As₂Cu₄K (R-3m, No. 166); r²SCAN+rVV10; mass density: 6.01 g/cm³; formation energy ΔE_cp relative to the most competing phases: -15 meV per atom; crystal binding energy relative to isolated atoms: 3.59 eV per atom; total density of states (TDOS) at E_F: 0.28 per eV per atom
Sc₂SeSi(100) surface (I4₁/amd, No. 141); DFT (r2SCAN); WF: 4.13 eV
RbNa2P (Pmmn); r²SCAN+rVV10; total magnetic moment per atom: 0.00 μ_B/atom
Mg₃O₆W (P2₁/c, No. 14), carriers: electrons; HSE06 with spin-orbit coupling where it matters, over all directions; electron band mass: 1.76 m_e
Ti5Zn2Al (P4/mmm); DFT (r2SCAN); mass density: 5.11 g/cm³; formation energy ΔE_cp relative to the most competing phases: 31 meV per atom; crystal binding energy relative to isolated atoms: 3.99 eV per atom; total density of states (TDOS) at E_F: 0.55 per eV per atom
CuPt-ordered Ga₀.₅Al₀.₅As; DFT (r2SCAN); electronic contribution to the dielectric constant from r2SCAN: 9.72
Bi₃S₆Si(010) surface (Cmc2₁, No. 36); r²SCAN+rVV10; γ_surf: 0.24 J m-2
chalcopyrite As₂MgSn; Boltzmann equation in r²SCAN; fractional contribution of intermode tunnelling to κ_ph at T = 300 K from the phonon Boltzmann equation in r2SCAN: 1.00 %; κ_L,max/κ_L,min at 300 K (r2SCAN, BTE): 1.05; 300 K lattice thermal conductivity (LTC) in the lowest-κ direction from r2SCAN Boltzmann transport calculations: 13.71 W/mK; mean phonon Γ/ω at 300 K (r2SCAN BTE): 0.70 %; r2SCAN BTE lattice thermal conductivity at 300 K, averaged over x, y and z: 13.95 W/mK
TaW₈ (I4/mmm, No. 139); vdW-DF-cx; E_f: -0.04 eV per atom
O₃TiTl₂ (Pnma, No. 62); Boltzmann equation in r²SCAN; fractional contribution of intermode tunnelling to κ_ph at T = 300 K from the phonon Boltzmann equation in r2SCAN: 24.24 %; κ_L,max/κ_L,min at 300 K (r2SCAN, BTE): 1.83; 300 K lattice thermal conductivity (LTC) in the lowest-κ direction from r2SCAN Boltzmann transport calculations: 0.82 W/mK; mean phonon Γ/ω at 300 K (r2SCAN BTE): 6.13 %; mean phonon thermal conductivity at 300 K calculated with the r2SCAN functional: 1.04 W/mK
Nb₃O₂₄Sc₁₁ (P1, No. 1); hybrid DFT (HSE06); V/N: 11.3 Å^3/atom
C₂GaNb₄(0001) surface (P6₃/mmc, No. 194); DFT (r2SCAN); γ_surf: 2.49 J m-2
cesium fluorosulfate (P2₁/c, No. 14); r²SCAN+rVV10; mass density: 3.60 g/cm³; formation energy ΔE_cp relative to the most competing phases: -116 meV per atom; crystal binding energy relative to isolated atoms: 4.22 eV per atom
Bi₁₂O₂₀Ru (I23, No. 197); hybrid DFT (HSE06); V/N: 16.4 Å^3/atom
C54 titanium digermanide; DFT (r2SCAN); mass density: 6.75 g/cm³; formation energy ΔE_cp relative to the most competing phases: 48 meV per atom; crystal binding energy relative to isolated atoms: 4.53 eV per atom; total density of states (TDOS) at E_F: 0.33 per eV per atom; vs lab value: density 6.69 g/cm³ (TiSi2 type, X-ray)
Ca₃Mg₄O₂₄Si₈Sr(121) surface (P2, No. 3); r²SCAN+rVV10; γ_surf: 1.37 J m-2
Cs₇I₃O₂ (Cmmm, No. 65); r²SCAN+rVV10 (remark: or more); m_h* along the heaviest direction: 50 m_e
CdGeO₆Te (P312, No. 149); DFT (r2SCAN); electronic contribution to the dielectric constant from r2SCAN: 3.76
manganese(II) metaphosphate (C2/c, No. 15); r²SCAN+U; bulk modulus B_0: 77 GPa
Br₄Cl₃Nb₃S (P3m1, No. 156); a photodiode's simulation (drift-diffusion, with HSE06's gap and AMSET on r²SCAN's bands); photodiode cut-off frequency: 0.15 GHz; bandwidth × quantum efficiency: 0.15 GHz; saturation photocurrent density: 5.0 A/cm²; quantum efficiency at a wavelength of 355 nm: 100 %
Fe₉Ti₂Y (P4/mbm, No. 127), double counting: fixed, bands: r2scan, kelvin: 600; r²SCAN+DMFT at 600 K with a fixed double counting, paramagnetic, with an assumed rate for phonons; electrical resistivity at 600 K from dynamical mean-field theory: 103 μΩ-cm; Seebeck coefficient S of the paramagnetic phase at T = 600 K from DMFT: 0.0 μV/K
Ca3Pd2Ga2 (Pbcm); DFT (r2SCAN); mass density: 4.97 g/cm³; formation energy ΔE_cp relative to the most competing phases: -20 meV per atom; crystal binding energy relative to isolated atoms: 3.62 eV per atom; total density of states (TDOS) at E_F: 0.41 per eV per atom
CdIn2SnAs4 (I-42m), (110) surface; r²SCAN+rVV10; γ_surf: 0.69 J m-2
AuLi₂Sn (F-43m, No. 216), wavelength: 633, thickness: 10; PBEsol, from the optical spectrum; intraband plasma frequency: 6.75 eV
Br₁₂NiSc₇ (R-3, No. 148), temperature: 300; hybrid DFT (HSE06) (remark: without scattering by spins, k-mesh untested); phonon thermal conductivity in the direction of highest conductivity at 300 K from HSE06 Boltzmann transport calculations: 1.00 W/mK; mean phonon thermal conductivity κ_ph at 300 K for isotopically pure material (Boltzmann transport, HSE06): 0.86 W/mK; lattice thermal conductivity κ_a at 300 K (Boltzmann transport, HSE06 hybrid functional): 0.78 W/mK; κ_lat along the b axis at 300 K from the phonon Boltzmann equation in HSE06: 0.78 W/mK; HSE06 κ_ph(300 K) along the crystallographic c axis from the Peierls–Boltzmann equation: 1.00 W/mK
NiO₉S₃ (Cc, No. 9); r²SCAN+U; mass density: 2.75 g/cm³; formation energy ΔE_cp relative to the most competing phases: 43 meV per atom
BaO₆Ta₄ (P4/mmm, No. 123), temperature: 300, mass of: O, mass: 32.0; Boltzmann equation in the hybrid HSE06, with O's mass set to 32; mean relative phonon linewidth at 300 K (BTE, HSE06, one element's mass changed): 0.71 %; coherence fraction κ_C/κ_L at 300 K (HSE06 phonon BTE, one element's mass changed): 1.70 %; relative contribution of four-phonon processes to the scattering of heat-carrying modes at 300 K, from the HSE06 Boltzmann transport equation with the atomic mass of one element modified: 6.7 %; median mean free path for heat conduction at 300 K from the phonon Boltzmann equation with HSE06 and a modified mass for one element: 25.8 nm
PSY (Pnma, No. 62); DFT (r2SCAN); E_f: -1.80 eV per atom
hexagonal magnesium diboride; G0W0@r²SCAN; G0W0 quasiparticle lifetime of electrons 2 eV above the Fermi level: 6.8 fs; inelastic mean free path (IMFP) of 2 eV electrons from G₀W₀: 9.2 nm; inelastic mean free path (IMFP) of 5 eV electrons from G₀W₀: 2.6 nm; G0W0 hole lifetime at 2 eV: 4.6 fs; hole λ_inel (2 eV, G₀W₀): 3.9 nm
Sr3MoO6 (Cmc21); hybrid DFT (HSE06); calculated smallest valence-to-conduction band separation at the same k-point: 2.83 eV; bandgap calculated with spin–orbit coupling (SOC): 2.79 eV
Lu₆Mn₂₃(311) surface (Fm-3m, No. 225); DFT (r2SCAN); γ_surf: 1.82 J m-2
CsPZn (P6₃/mmc, No. 194); DFT (r2SCAN); mass density: 4.48 g/cm³; formation energy ΔE_cp relative to the most competing phases: -69 meV per atom; crystal binding energy relative to isolated atoms: 2.38 eV per atom